DFT results

We ran HSE06 on the BaMgAu2Al2(11-20) surface in No. 164 (4.5-Å-thick slab) (remark: doubtful: it includes the strain energy of another functional's geometry) and found that its specific surface energy is 0.85 J/m². When the Sc4BBr3Cl2(0 1 0) surface in No. 12 (3.6-Å-thick slab) is calculated with HSE06 (remark: doubtful: it includes the strain energy of another functional's geometry), the specific surface energy is 0.66 J/m². When the (110) surface of MnFe2CoNi2 in P4mm (6.9 Å film) is calculated with r2SCAN (remark: doubtful: it includes the strain energy of another functional's geometry), the specific surface energy is 1.80 J/m². We ran MACE-MPA-0 (machine-learned potential) on the Nb5Mo4Cu(1 0 1) surface in No. 123 (9.4-Å-thick slab) and found that its specific surface energy is 2.70 J/m².